Within HSE06, a neutral Zr-on-Mo antisite in Ti2Zr2MoC5 (space group R3m) (40-atom cell, from the pure elements) (remark: doubtful: it includes the strain energy of another functional's geometry) is found to have a formation energy of -1.94 eV.

A neutral Mg antisite on the Pb site (MgPb) (next to 3 S and 3 Se) in Pb$_3$Mg$_2$S$_4$Se (space group C2/m) (30-atom supercell, elemental reference states) was studied in MS2 (remark: doubtful: it includes the strain energy of another functional's geometry), where its formation energy equals -1.63 eV.

Within r2SCAN+D3(BJ)-ATM, a neutral vacant As site (VAs) (site 2 of 3) in Ga$_4$InAs$_5$ (space group I$\bar{4}$m2) (30-atom supercell, elemental reference states) (remark: doubtful: it includes the strain energy of another functional's geometry) is found to have a formation energy of 3.73 eV.

A neutral vacant Pt site (VPt) in Pd$_4$Pt$_2$B (space group Fddd) (28-atom supercell, elemental reference states) was studied in optB88-vdW (remark: doubtful: it includes the strain energy of another functional's geometry), where its formation energy equals 1.16 eV.

Within LDA, neutral interstitial O (O$_{\mathrm{i}}$) in Al$_3$ScN$_4$ (space group Amm2) (64-atom supercell, elemental reference states) (remark: doubtful: it includes the strain energy of another functional's geometry) is found to have a formation energy of -0.67 eV.

Within PET-OMat-S (machine-learned potential), a neutral vacant Sn site (VSn) (site 2 of 2) in Sn$_3$InAg$_{12}$ (space group P4/mmm) (32-atom supercell, elemental reference states) is found to have a formation energy of 0.62 eV.

Within r2SCAN, neutral interstitial O (O$_{\mathrm{i}}$) in Ga$_5$N$_2$As$_3$ (space group C2) (30-atom supercell, elemental reference states) is found to have a formation energy of -1.10 eV.

Within PET-OMAD-S+D3(BJ) (machine-learned potential), a neutral S-on-Se antisite (6-fold site) in Cu2HfSSe2 (space group P-1) (24-atom cell, from the pure elements) is found to have a formation energy of -0.50 eV.

Within PBEsol, a neutral In interstitial (In$_{\mathrm{i}}$) in Al$_2$Ga$_3$InP$_6$ (space group C2) (36-atom supercell, elemental reference states) is found to have a formation energy of 3.68 eV.

A neutral Se vacancy (next to 2 Cd and 2 Mg) in MgCd4S3Se2 (space group P1) (30-atom cell, from the pure elements) was studied in PBEsol, where its formation energy equals 3.11 eV.

Within LDA, a neutral P antisite on the Sb site (PSb) (site 4 of 5) in Ga$_3$In$_3$PSb$_5$ (space group Cm) (36-atom supercell, elemental reference states) (remark: doubtful: it includes the strain energy of another functional's geometry) is found to have a formation energy of -0.06 eV.

A neutral vacant Nb site (VNb) (site 4 of 5) in SnNb$_{14}$Ta (space group P4/mmm) (32-atom supercell, elemental reference states) was studied in r2SCAN, where its formation energy equals 2.37 eV.

A neutral vacant Pt site (VPt) (next to 3 Sm and 6 Sn) in SnPtSm (space group P$\bar{6}$2m) (27-atom supercell, elemental reference states) was studied in PBEsol, where its formation energy equals 2.34 eV.

A neutral vacant Ga site (VGa) (site 1 of 3) in Ga$_7$N$_3$As$_4$ (space group R3) (42-atom supercell, elemental reference states) was studied in r2SCAN, where its formation energy equals 2.97 eV.

A neutral vacant P site (VP) (9-fold site) in Ru$_6$CaP$_4$ (space group P$\bar{6}$m2) (33-atom supercell, elemental reference states) was studied in HSE06 (remark: doubtful: it includes the strain energy of another functional's geometry), where its formation energy equals 6.46 eV.

Within r2SCAN, a neutral vacant Fe site (VFe) (site 4 of 5) in NiPt$_3$Fe$_8$ (space group Pmmm) (48-atom supercell, elemental reference states) is found to have a formation energy of 1.67 eV.